Within scalar-relativistic MP2, the isolated neutral P–Zr diatomic system (lowest electronic state found, unrestricted calculation) (remark: unlike r2SCAN's) is found to have a net number of unpaired spins (1 Å apart) of 1, a net number of unpaired spins (1.4 Å apart) of 1 and a net number of unpaired spins (1.5 Å apart) of 1.
atomic H adsorbed on Al/Ni-terminated NiAl(110) precovered with 5.3 CH3 per nm² (0.94 nm² of surface per periodic cell) was studied in rev-vdW-DF2, where its shortest bond from adsorbate H to surface Ni equals 1.68 Å and its shortest bond from adsorbate H to surface Al equals 2.01 Å.
Within r²SCAN+rVV10 with HSE06 band edges, an interstitial P atom (P_{i}) in AlSb [F-43m] (remark: a lower state may be missing) is found to have a highest stable charge of 1 e and a lowest stable charge of -1 e.
An interstitial Re atom (Re_{i}) in diamond cubic Si (M_tot = 1 μ_B at q = 0, M_tot = 2 μ_B at q = -1) was studied in DD-r²SCAN + one-dimensional multiphonon theory with HSE06 coupling (remark: the spin is unsure; such values missed their lab check badly, and real capture can be far faster), where its direct multiphonon capture cross-section at 300 K (electron capture at charge 0) equals 7.7e-17 cm².
diffusion of the pair of substitutional Al and a vacancy on Ti sites along the Σ13 (510)[001] symmetric tilt grain boundary in rock-salt TiN was studied in PBEsol (remark: not checked against measurements), where its segregation energy from the same defect in bulk TiN (negative if bound) equals -0.51 eV.
the surface reaction SiCl2N(C(CH3)(NCH3))(CH3)(ads) → SiClN(C(CH3)(NCH3))(CH3)(ads) + Cl(ads) on CoSi2(111) with Si termination was studied in rev-vdW-DF2, where its Si-Cl distance in the transition state (breaking bond) equals 2.68 Å, its magnitude of the transition state's imaginary frequency (rigid slab) equals 120 cm-1, its net Bader charge on the adsorbate in the transition state equals -0.60 e and its zero-point correction to the forward barrier equals -0.02 eV.
Within harmonic transition-state theory on optB88-vdW//rev-vdW-DF2, the reaction W(CH2)* → W* + CH2* on Si-terminated tetragonal WSi2(112) (remark: the same calculation in rev-vdW-DF2 missed its lab check on barriers; the surface itself rearranges) is found to have a log10 of the backward rate constant in s⁻¹ (300 °C, per site at unit coverages) of 5.6.
Within a collision-limit estimate on CCSD(T)//PBE0-D3(BJ) with Lindemann falloff, the gas-phase reaction SiH3OCH(CH3)2 → SiH2OCH(CH3)2 + H (remark: not checked against measurements) is found to have a log10 of an upper bound on the rate constant in s⁻¹ (300 °C, in 100 Pa of N2) of -18.4.
Within rev-vdW-DF2, CH3CH2CH2CH adsorbed on the Al/Rh-terminated RhAl(110) surface is found to have a net Bader charge on the adsorbate of -0.54 e, a work function change on adsorption (one adsorbate per 1.01 nm²) of -0.43 eV and a highest harmonic wavenumber of the adsorbate of 3006 cm-1.
Within harmonic transition-state theory on RPBE//rev-vdW-DF2, the reaction Mo(acac)* → Mo(CH3C(O)CHC(CH2)O)* + H* on Mo(321) (acac: acetylacetonate) is found to have a log10 of the forward rate constant in s⁻¹ (200 °C) of 8.9, a log10 of the forward rate constant in s⁻¹ (300 °C) of 9.5, a log10 of the forward rate constant in s⁻¹ (400 °C) of 10.0 and a log10 of the backward rate constant in s⁻¹ (300 °C, per site at unit coverages) of 3.8.
Within r²SCAN-D4/SMD//B3LYP-D4, the process SiF(CH3)2(OSiH3) + HF → SiF2(CH3)2 + SiH3(OH) in the aqueous phase (undissociated solutes at 1 mol L⁻¹ in pure water, no explicit solvent molecules) (remark: checked against only a few measurements; the continuum hydrates HF too weakly) is found to have a Gibbs energy of reaction at 25 °C of -34.8 kJ/mol.
the reaction HCN* → CN* + H* on Al-terminated RuAl(100) was studied in harmonic transition-state theory on r²SCAN+rVV10//rev-vdW-DF2 (remark: the same calculation in rev-vdW-DF2 missed its lab check on barriers; the saddle has no imaginary mode on a rigid slab), where its log10 of the forward rate constant in s⁻¹ (200 °C) equals 2.0, its log10 of the forward rate constant in s⁻¹ (300 °C) equals 4.1, its log10 of the forward rate constant in s⁻¹ (400 °C) equals 5.6, its log10 of the backward rate constant in s⁻¹ (300 °C, per site at unit coverages) equals 4.6 and its log10 of the reaction probability per collision from the gas (300 °C) equals -0.1.
Within RPBE ΔSCF on r²SCAN+rVV10 geometries, a C atom (bonded to H and 2 C, and to Co of the surface; one of 2 alike) of intact adsorbed pyrrole on bare Co(0001) (coverage 1.19 per nm²) (remark: its lab check passed, but had no case like this) is found to have a core-level C 1s binding energy (from the Fermi level, calibrated to one measured line) of 284.44 eV.
Within r²SCAN+rVV10, a 6-atom Au cluster on monolayer MoS2 (lowest heaped or upright form) is found to have a shortest Au-Au distance within the cluster of 2.59 Å, a shortest distance to a surface S atom of 2.35 Å, a net Bader charge on the cluster of -0.03 e, a net Hirshfeld spin moment on the cluster of 0.0 μB and an adhesion energy against the free cluster frozen in this shape (positive if bound) of 2.31 eV.
An F atom (in F5Mo; bonded to Mo, and to 2 Hf of the surface) of the adsorbed product of the step MoF6 → MoF5* + F* on bare monoclinic HfO2(-111) (coverage 0.76 per nm²) was studied in r²SCAN ΔSCF on r²SCAN+rVV10 geometries (remark: its lab check passed, but had no case like this; the product may have lower forms), where its core-level F 1s binding energy (from the vacuum level of the adsorbate-free surface, calibrated to one measured line) equals 690.20 eV.
Mo self-diffusion along the coincidence interface of Mo(110) with Ru(0001) (15:16 coincidence cell, rotation angle 24.7°, Ru strained by 3% and 0.9%) was studied in r2SCAN (remark: this method missed its lab check; an idealized interface; metastable, as the host can rebuild around the defect; may depend on the cell's width), where its activation energy in the easiest direction minus the bulk's equals -1.10 eV.
Within scalar-relativistic LDA, the isolated neutral B–Tc diatomic system (classical trajectories on the repulsive branch of the lowest potential curve found, at the stated c.m. energy) (remark: not checked against measurements) is found to have a momentum-transfer cross section (at 100 eV) of 2.27 Å², a momentum-transfer cross section (at 300 eV) of 1.32 Å², a momentum-transfer cross section (at 1000 eV) of 0.607 Å² and a momentum-transfer cross section (at 3000 eV) of 0.262 Å².
Within ωB97M-V/SMD//B3LYP-D4 with 12 explicit outer waters, the aqueous equilibrium [Ag(H2O)4]⁺ + C2H2N3⁻ ⇌ [Ag(C2H2N3)(H2O)] + 3 H2O (ligand, in any protonation state: 1,2,4-triazole) (remark: this method missed its lab check; the method's mean absolute error on like measurements is 1.8 log units) is found to have a log10 of the binding constant at 25 °C of 4.1 and a standard Gibbs energy of reaction at 25 °C of -23.3 kJ/mol.
SiCl3N(CH3)2* dissociation to N(CH3)2* + SiCl3* on NbSi2(10-12)-Si was studied in rev-vdW-DF2 (remark: not checked against measurements), where its reaction energy (each species adsorbed separately) equals -0.95 eV.
An In atom (bonded to 6 O; 2.66 Å from the defect) at interstitial H (charge -1; as a hydroxyl; nearest metals In at 2.6 Å, In at 2.7 Å, Ga at 2.9 Å, Ga at 3.0 Å and Ga at 3.2 Å) in indium gallium oxide (amorphous, 1 In per 2 Ga) was studied in HSE06 on r²SCAN geometries (remark: such values missed their lab check, which had only other elements; a learned potential made the glass; metals trap two of the electrons, and in HSE06 such forms are almost never as stable as charge +1; includes a lasting rearrangement of the glass), where its quadrupole coupling C_Q of ¹¹⁵In equals 157 MHz.
The reaction C4H12NSi* + H2 → C4H13NSi + H* at a full inhibitor layer of bis(dimethylamino)dimethylsilane (bound by SiMe2(NMe2)2 + H* → SiC4H12N* + C2H7N; 1.8 per nm²) on non-crystalline Al2O3 with 7.2 surface OH groups per square nanometer (1.11 nm² supercell, gas pressure 10 Pa) was studied in transition-state theory on rev-vdW-DF2//r²SCAN+rVV10 (remark: r2SCAN+rVV10 missed its lab check on layers' densities and losses; one patch of a glass that a learned potential made; the slab has a lower form; with estimated vibrations), where its log10 of the net rate per site in s⁻¹, ignoring competing reactions (150 °C) equals -25.5, its log10 of the net rate per site in s⁻¹, ignoring competing reactions (250 °C) equals -19.9, its log10 of the net rate per site in s⁻¹, ignoring competing reactions (350 °C) equals -16.1 and its log10 of the net rate per site in s⁻¹, ignoring competing reactions (450 °C) equals -13.3.
Within RPBE//r²SCAN+rVV10, the reaction GaCl3(g) + H* → GaCl2* + HCl(g) (exchange with a surface group; the molecule's Cl atom bonds to the surface group's H atom, and the rest of the molecule stays on the surface) at a surface N adatom on GaN(0001) 2×2 (N adatoms, H-covered) (cell cross-section 1.05 nm² parallel to the surface) (remark: not checked against measurements; the saddle may be that of another motion) is found to have an activation barrier (from the adsorbed state) of 2.82 eV, a transition-state energy (relative to the separated reactants) of 1.06 eV, a reverse barrier (from the adsorbed products) of 0.01 eV and an overall barrier (largest rise from any state to a later one, desorption included) of 2.82 eV.
a parallel bilayer of GaSe-type AlTe on InSe in AbbA BccB stacking (stacking sequence read from the bottom up, capital letters denote anions, lattice-matched by strain) was studied in rev-vdW-DF2 (remark: not checked against measurements), where its valence band maximum relative to the vacuum above equals -5.403 eV and its conduction band minimum relative to the vacuum above equals -4.430 eV.
Within HSE06 on r²SCAN geometries, an In atom (neighbours O at 2.03, 2.12, 2.14 and 2.21 Å; nearest metal Zn at 3.01 Å; 1.99 Å from the defect) with the most spin in its sphere at an O vacancy (charge +1; the missing O was bonded to 1 In and 3 Zn; nearest metals Zn at 2.0 Å, In at 2.0 Å, Zn at 2.3 Å, Zn at 2.4 Å and Zn at 3.6 Å) in indium zinc oxide (amorphous, 1 In per 5 Zn) (remark: a learned potential made the glass; this form is never the stable one in HSE06) is found to have a net s spin on the atom (in its PAW sphere) of 0.042 electrons, a net p spin on the atom (in its PAW sphere) of 0.044 electrons and a net d spin on the atom (in its PAW sphere) of 0.010 electrons.